| Crystal | Space group | Case | Functional | Remark | Result |
|---|---|---|---|---|---|
| KNa₂O₂H | No. 107 | H vacancy defect, in the growth that favours it most | r2SCAN with HSE06 band edges | further charges may be stable | formation energy (charge 0, Fermi level at VBM) 0.30 eV; formation energy (charge -1, Fermi level at VBM) 2.06 eV |
| (001)-oriented ScGe₂ surface | No. 63 | ScGe₂ termination above ScGe₂ | DFT (r2SCAN) | - | surface energy 1.24 J/m2 |
| (101)-oriented chalcopyrite In₀.₅Al₀.₅As surface | - | half a plane of As termination above In | r2SCAN+rVV10 | - | perpendicular relaxation of the outermost arsenic atoms away from the slab's central plane -0.29 Å |
| Mg₂P₂Se₆ | No. 148 | I-for-Se substitution, in the growth that favours it most | r2SCAN+rVV10 with HSE06 band edges | - | defect formation energy with E_F halfway between the VBM and CBM 1.95 eV |
| (110)-oriented Ta₂MnZn₂O₈ surface | No. 15 | Zn (out of ZnO) termination above O, O (out of ZnO) and Mn, from the bulk band edges | hybrid DFT (HSE06) | - | E_vac − E_CBM 2.03 eV |
| LaCuPI | R-3m | - | r2SCAN+rVV10 | - | theoretical 1L band gap 1.06 eV; theoretical E_g,dir (monolayer) 1.32 eV; theoretical monolayer band gap with spin-orbit coupling 1.03 eV |
| Cr2(SO4)3 | R-3 | (01-12) surface, ending in O over O and O, from the bulk band edges | hybrid DFT (HSE06) | - | E_vac − E_CBM 4.97 eV |
| Bi₂Si₂O₇ | No. 12 | Al-for-Si substitution, in the growth that favours it most | r2SCAN with HSE06 band edges | further charges may be stable | formation energy (charge +1, Fermi level at VBM) 1.98 eV; formation energy (charge -1, Fermi level at VBM) 1.70 eV |